Computed values

formula	symmetry	system	functional	⟨dNN⟩ [angstrom]	extent of the slab's atomic coordinates along the surface normal [angstrom]	shortest interatomic distance [angstrom]
LaCuOS	P4/nmm	(100) surface, 7.9 Å film	DFT (r2SCAN)	2.266	6.147	2.241